Cu self-diffusion along the coincidence interface of Cu(111) with Ti-terminated TiN(111), matched at 4:3 surface cells, rotated by 30°, TiN strained by -2.4% and -2.4% by RPBE (remark: the same calculation in r2SCAN missed its lab check; an idealized interface) -> formation energy of a Cu vacancy, E_f^vac 0.97 eV, formation energy of the Cu self-interstitial atom (SIA) 1.35 eV